First-principles data

* HfRuAl2 [F-43m]: QSGW calculated Eg (direct) 0.254 eV
* HfSn2O6 [Cm]: MVS calculated Eg (direct) 3.261 eV
* Ge3Si5 [R3m], +1.6% axial strain in the [0001] direction: Tersoff (force field) E(ε) − E(0) 2.672 meV per atom, uniaxial stress (+ tensile, − compressive) 2.550 GPa
* TaNbCuAl3 [R3m]: HSE calculated energy gap 0.00 eV